PBEsol gives fluorite-type neptunium dihydride ((001)-plane biaxial strain: +2.4%, cell clamped out of plane) (remark: not the ground state) a ⟨d_NN⟩ of 2.263 Å, a min. Np–1NN distance of 2.263 Å and a distance from Np to its farthest first-shell neighbor of 2.263 Å.
MACE-MPA-0 (machine-learned potential) predicts that Zr₃Pd₄Sb₂As₂ [#121] has an atomic volume of 22 Å³ per atom.
r²SCAN predicts that Mn₃Cr₅Fe₃Si₅ [#160] ((0001)-plane biaxial strain: +3%, cell clamped out of plane) (remark: doubtful: the cells may be in different spin or electronic states, so their differences needn't come from the stated change) has a N(E) within ~0.4 eV of E_F of 0.588 states/eV per atom.
PBEsol gives Sn₄ZnSe₂Te₃ [#160] (in the unit cell of Sn₄CdSe₂Te₃) (remark: doubtful: the gap is so narrow that the bands may be crossed or inverted) a theoretical smallest valence-to-conduction band gap at the same k-point of 0.448 eV.